With HSE06+D3(BJ), we obtain for Bi₅SbSe₂Te₇ in P1 a calculated largest spacing between adjacent energy levels near the Fermi level of 0.660 eV and a calculated occupied-unoccupied gap of 0.660 eV. With LDA, we obtain for a (100)-oriented film of Ir₂Mg₂Sr (slab thickness of about 11 Å, surface indexed in the ordered cell) a WF of 4.01 eV.